Computed values

A Hf–F defect pair (Hf_Ge–F_O) in hexagonal germanium dioxide (charge 0, spin 1/2, about C1 symmetry, nucleus: Ge with 3 O at 1.75 to 1.77 Å, with the most spin) was studied in HSE (remark: this charge is never the stable one; the isotropic part lacks core polarization), where its ⁷³Ge A-tensor principal component with the smallest absolute value equals -518 MHz, its ⁷³Ge hyperfine principal value A_2 (ordered by magnitude) equals -519 MHz and its ⁷³Ge principal hyperfine coupling constant (largest in magnitude) equals -576 MHz.